Computed values

Within HSE, WZnN<sub>2</sub> (space group #160) is found to have a full-QHA orientation-averaged linear expansion coefficient α<sub>L</sub> at 300 K with the HSE06 hybrid functional of 5.0 10⁻⁶/K and a fraction of the positive contribution to thermal expansion canceled by modes with negative Grüneisen parameters at 300 K (HSE06) of 0.00 %.